At the DFT-HSE06 level, orthorhombic cesium tungstate (space group Pnma, #62) shows a calculated lowest direct bandgap of 6.56 eV.
According to DFT-r2SCAN, orthorhombic HfTl₂O₃ (space group Pnma, #62) has a volume of 21.9 A^3/atom.
According to DFT-HSE06, Rb3Rh2I9 (space group R3m) has a calculated band gap Eg of 1.74 eV.
At the r2SCANh level, monoclinic LiRbO₂ (space group C2/m, #12) shows a volume of 14.0 A^3/atom.
At the DFT-r2SCAN level, the (031) surface of Eu3GaO (space group Imma) shows a surface energy σ of 0.84 J/m^2.
According to DFT-HSE06, hexagonal B₂O₂S (space group P6₃/mcm, #193) has a calculated lowest direct bandgap of 5.37 eV.
According to DFT-r2SCAN, tetragonal Pd₈TaTi₂Hf₃ (space group P4/mmm, #123) has a D_calc of 11.88 g/cm3, a crystal binding energy relative to isolated atoms of 5.59 eV/atom and a DOS at the Fermi level of 0.753 per eV per atom.
At the DFT-r2SCAN level, AcTiGe3 (space group P63/mmc) shows a magnetic moment per atom of 0.00 Bohr magnetons per atom.